At the DFT (PBEsol) level, AuLuO<sub>2</sub> (#166) shows a static permittivity of 12.2.
When unstrained La2O3 (hexagonal, P-3m1) is measured, the static permittivity is 30. At the DFT (PBEsol) level, hexagonal La2O3 (P-3m1) (-2% uniaxial strain along [11-20]) shows a static permittivity of 25.8.